Calculated properties

## In₂F₃ in No. 12
r2SCAN results
ΔHf: -2.26 eV/atom

## La2Pt4Ga3Si in C222, neutral Pt vacancy (site 3 of 3), 30-atom cell
HSE06 results
near-Fermi-level density of states (DOS, window half-width ≈ 0.4 eV): 0.431 states/eV per atom

## GaB₄As₅ in No. 44, (100) facet, thickness t = 5.2 Å
HISS results
electron affinity χ: 5.44 eV

## Ta₂PtS₄Se₂, Br_Se defect in a sheet, 1 out of 10
GAM results
remark: doubtful: it includes the strain energy of another functional's geometry
substitution energy: 0.07 eV